Calculated properties

## amorphous SiO2 bearing 2.1 trimethylsiloxy groups and 2.1 OH groups per nm², etch step (*O)3Si(OSi(CH3)3) + HF(g) + HF(g) → (*O)3SiF + HF(g) + Si(CH3)3(OH)(g) (HF replacing OSi(CH3)3, with a second HF as the proton's relay), at the Si that starts bonded to O at 1.59, O at 1.61, O at 1.65 and O at 1.65 Å, whose 1.59 Å bond breaks, 1.45 nm² cell
transition-state theory on HSE06-D3(BJ)//r2SCAN+rVV10 results
remark: r2SCAN+rVV10 missed its lab check on barriers; one patch of a glass that a learned potential made; one site of one small amorphous model; the products lie above the transition state
log10 of the rate constant of crossing the barrier in s⁻¹ (from the adsorbed state, 25 °C): -4.2
log10 of the rate constant of crossing the barrier in s⁻¹ (from the adsorbed state, 250 °C): 2.5
log10 of the rate constant of crossing the barrier in s⁻¹ (from the adsorbed state, 600 °C): 6.1